Simulation summary

[PBEsol+SOC] intermetallic Mo₃Co₂Ni (space group P6̄m2): density of states N(E) averaged over approximately E_F ± 0.2 eV = 1.065 states/eV per atom, maximum site-projected spin moment = 0.573 μB, maximum magnitude of the site-projected orbital moment = 0.045 μB
[DFT (PBEsol)] tetragonal perovskite PbTiO₃, [110], [001] shear strain component = +1.5% (remark: doubtful: it relaxed to a cell whose proportions differ from the given one's by over 8%): CBM effective mass = 0.81 m_0
[rSCAN] lithium zinc aluminum selenide LiZn₂AlSe₄ (space group I4̄): CBM effective mass = 0.19 m_0
[HSE06 hybrid DFT] Sn4Ge2S3Te3 (space group P2/m), at 6 GPa: calculated band gap = 0.00 eV
[optPBE-vdW] intermetallic Ba₂IrPtIn₄ (space group Amm2) (remark: doubtful: it includes the strain energy of another functional's geometry): formation energy = -0.54 eV/atom
[r2SCAN+SOC] magnesium silver zinc selenide MgAgZn₂Se₄ (space group Ama2) (remark: doubtful: it includes the strain energy of another functional's geometry): energy per atom referenced to the I4̄2m atomic arrangement = -12.60 meV/atom
[HSE06 hybrid DFT] Cs₂K₄I₅Br (space group Amm2): calculated band gap = 4.78 eV
[PET-OMAD-S (machine-learned potential)] yttrium scandium niobium carbide YScNb₃C₄ (space group Cm), under biaxial strain of -2.4% in the (001) plane: strain energy E_s = 20.53 meV/atom, mean in-plane stress σ_∥ (positive = tensile) = -10.59 GPa
[HISS] Al₂SiO₅ (space group Cmcm), in the unit cell of Al₂TiO₅: CBM effective mass = 0.40 m_0
[HSE06 hybrid DFT] cadmium tin zinc oxide CdSnZn₂O₄ (space group P2/m) (remark: doubtful: it includes the strain energy of another functional's geometry): formation energy = -1.04 eV/atom
[DFT (PBEsol)] Na₂BrI (space group P4/mmm): C33 = 40.11 GPa, C44 = 7.53 GPa, isotropic Poisson ratio (VRH) = 0.270, longitudinal acoustic velocity (polycrystalline average) = 3.032 km/s, transverse elastic wave velocity in the polycrystal = 1.703 km/s, θ_D from the mean sound velocity = 182.2 K
[HSE06 hybrid DFT] calcium titanium bismuth selenide Ca₂TiBiSe₆ (space group R3̄): calculated band gap = 0.00 eV
[HSE06 hybrid DFT] yttrium nickel aluminum germanide Y₂Ni₄AlGe₃ (space group P4̄m2), uniaxial strain ε = -3% along [100]: volume per atom = 15.6 Å³/atom
[DFT-LDA] L12 TiCo3 (space group Pm-3m), -1.5% uniaxial strain along [111]: total magnetic moment per atom = 0.00 μ_B/atom
[r2SCAN+D3(BJ)] Ga₄AlN₂As₃ (space group R3m), under biaxial strain of +2% in the (0001) plane: density of states N(E) averaged over approximately E_F ± 0.2 eV = 0.060 states/eV per atom
[DFT-LDA] hcp Ni (space group P6₃/mmc): total magnetic moment per atom = 0.58 μ_B/atom; vs observed: Ni (Fm-3m): saturation moment per atom 0.6 μB (bulk)